Simulation summary

Hf3Si2 (P4/mbm), Au substituting for Si, 1 in 12 by r²SCAN -> lattice constant a 7.036 Å, length of lattice vector c 3.656 Å, average bond length at the dopant site (9 nearest neighbors) 2.799 Å, change in average atomic volume 1.168 %
geikielite (MgTiO3) (R-3), Mn substituting for Ti, 1 in 14 by r²SCAN -> lattice constant a 5.045 Å, length of lattice vector c 13.86 Å, average bond length at the dopant site (6 nearest neighbors) 1.921 Å, change in average atomic volume -0.452 %